Computed values

Within HSE06, N on Si's site near the interface of pseudomorphic Si0.75Ge0.25 on Si(001) (7.9 Å into Si0.75Ge0.25 from interface 1, local environment 1 Ge + 3 Si) (remark: one site in one model; shallow levels aren't counted) is found to have a stable charge with the Fermi level at the VBM of Si0.75Ge0.25 of 1 e and a stable charge with the Fermi level at the CBM of Si0.75Ge0.25 of -1 e.
Within HISS, a silicon vacancy (V_Si) near the interface of SiO2 with (001)-oriented Si0.75Ge0.25 coherently strained to silicon (0.9 angstroms inside the Si0.75Ge0.25 from interface 1) (remark: one site in one model; shallow levels aren't counted; the defect moves or rebonds away from this site; includes a wider rearrangement of the stack) is found to have a stable charge with the Fermi level at the VBM of Si0.75Ge0.25 of 0.00 e and a stable charge with the Fermi level at the CBM of Si0.75Ge0.25 of -1 e.